Simulation summary

formula & space group & system & theory & result \\
\hline
Nb3Se2Te4 & P3m1 & - & hybrid DFT (HSE06) & electronic density of states near the Fermi level (within about 0.2 eV) 0.819 states/eV per atom \\
Al5P3BiSb & R3m & - & BLYP & volume per atom 25.9 Å³ per atom \\
TiRuAl2 & F-43m & at 8 GPa & B1WC & calculated minimum direct band gap 1.268 eV \\
Sn2GeSiO8 & C2/m & - & SevenNet-0+D3(BJ) (machine-learned potential) & VRH shear modulus G 109.6 GPa; Young's modulus E in the Hill approximation 283.5 GPa; isotropic Poisson ratio (VRH) 0.293; polycrystalline longitudinal sound velocity 7.819 km/s; transverse sound velocity v_t of the polycrystalline aggregate 4.229 km/s; Debye temperature derived from elastic moduli 641.2 K \\